Simulation summary

[ωB97M-V/SMD//B3LYP-D4] reaction in water with reactants Si(OH)(CH3)3 and H3PO4 and products Si(CH3)3(OP(O)(OH)2) and H2O, undissociated solutes at 1 mol L⁻¹ in pure water, no explicit solvent molecules (remark: checked against only a few measurements): reaction free energy at 25 °C = -9.9 kJ/mol, electronic energy change of the reaction = -28.2 kJ/mol
[PBE0-D3(BJ)/SMD//B3LYP-D4] aqueous-phase reaction between HF and SiH4 forming SiH3F and H2, undissociated solutes at 1 mol L⁻¹ in pure water, no explicit solvent molecules (remark: checked against only a few measurements; the continuum hydrates HF too weakly): reaction free energy at 25 °C = -78.3 kJ/mol
[ωB97M-V/SMD//B3LYP-D4] aqueous-phase reaction between Si(OCH3)3(CH2CH2CH3) and H2O forming Si(OH)(OCH3)2(CH2CH2CH3) and CH3OH, undissociated solutes at 1 mol L⁻¹ in pure water, no explicit solvent molecules (remark: checked against only a few measurements): reaction free energy at 25 °C = -8.6 kJ/mol, electronic energy change of the reaction = 4.7 kJ/mol
[LC-ωPBE-D3(BJ)/SMD//B3LYP-D4] aqueous-phase reaction between H2O2 and Ge(SiH3)3(SiH2OH) forming H2O and Ge(SiH3)3(OSiH2OH), undissociated solutes at 1 mol L⁻¹ in pure water, no explicit solvent molecules (remark: checked against only a few measurements): reaction free energy at 25 °C = -424.0 kJ/mol
[DLPNO-CCSD(T)/CBS//B3LYP-D4 plus ωB97M-V/SMD solvation] reaction in water with H2O and Zr(OH)3(OSi(OH)3) as reactants and Si(OH)4 and Zr(OH)4 as products, undissociated solutes at 1 mol L⁻¹ in pure water, no explicit solvent molecules (remark: checked against only a few measurements): reaction free energy at 25 °C = 15.8 kJ/mol
[ωB97M-V/SMD//B3LYP-D4] H2SO4 + Si(OH)4 reaction leading to H2O + Si(OH)3(OS(O)2(OH)) in an aqueous medium, undissociated solutes at 1 mol L⁻¹ in pure water, no explicit solvent molecules (remark: checked against only a few measurements): reaction free energy at 25 °C = 14.4 kJ/mol, electronic energy change of the reaction = -3.3 kJ/mol
[ωB97M-V/SMD//B3LYP-D4] the aqueous reaction H2O + V(O)(OH)2(OV(O)(OH)2) → V(O)(OH)3 + V(O)(OH)3, undissociated molecules at 1 mol/L in pure water, no explicit solvent (remark: checked against only a few measurements): reaction free energy at 25 °C = 3.1 kJ/mol, electronic energy change of the reaction = 19.2 kJ/mol
[DLPNO-CCSD(T)/CBS//B3LYP-D4 plus ωB97M-V/SMD solvation] aqueous-phase reaction between Cl2 and Ge(OH)2(GeH3)2 forming GeH3Cl and GeCl(OH)2(GeH3), undissociated solutes at 1 mol L⁻¹ in pure water, no explicit solvent molecules (remark: checked against only a few measurements): reaction free energy at 25 °C = -315.8 kJ/mol
[PBE0-D3(BJ)/SMD//B3LYP-D4] aqueous-phase reaction between H2O2 and Ti(OH)3(NH2) forming NH3 and Ti(OH)3(OOH), undissociated solutes at 1 mol L⁻¹ in pure water, no explicit solvent molecules (remark: checked against only a few measurements): reaction free energy at 25 °C = -13.8 kJ/mol
[PBE0-D3(BJ)/SMD//B3LYP-D4] the aqueous reaction HF + Zr(OH)3(NH2) → NH3 + ZrF(OH)3, undissociated molecules at 1 mol/L in pure water, no explicit solvent (remark: checked against only a few measurements; the continuum hydrates HF too weakly): reaction free energy at 25 °C = -114.5 kJ/mol
[DLPNO-CCSD(T)/CBS//B3LYP-D4 plus ωB97M-V/SMD solvation] Si(NH2)3(NHSiF3) + H3PO4 reaction leading to SiF3(NH2) + Si(NH2)3(OP(O)(OH)2) in an aqueous medium, undissociated solutes at 1 mol L⁻¹ in pure water, no explicit solvent molecules (remark: checked against only a few measurements): reaction free energy at 25 °C = -73.6 kJ/mol
[DLPNO-CCSD(T)/CBS//B3LYP-D4 plus ωB97M-V/SMD solvation] aqueous-phase reaction between HF and Si(OH)(GeH3)2(SiH3) forming SiF(OH)(GeH3)2 and SiH4, undissociated solutes at 1 mol L⁻¹ in pure water, no explicit solvent molecules (remark: checked against only a few measurements; the continuum hydrates HF too weakly): reaction free energy at 25 °C = -128.0 kJ/mol